## H-terminated Si(111) (one H per surface Si atom), etch step (*Si)3SiBr + HBr(g) → (*Si)2SiBr2 + *SiH (HBr breaking the Si-Si back bond), periodic slab with a lateral area of 1.15 nm²
HSE06-D3(BJ)//r2SCAN+rVV10 results
remark: not checked against measurements; other bonds change too
product energy minus the sum of the isolated reactant energies: 0.36 eV